First-principles data

[r2SCAN+rVV10] α-cristobalite SiO2(101) slab bearing 4.9 single silanols (≡Si-OH) per square nanometer of surface, band of the O-H stretch of weakly hydrogen-bonded OH bonded to Si (one mode per cell) at the reacting site before the step O-H* + InMe3 → O-InMe2* + CH4, computational cell 1.6 nm² in area (remark: such values missed their lab check in r2SCAN+rVV10; rough for a hydrogen-bonded group): anharmonic wavenumber estimated from a Morse potential = 3500 cm^-1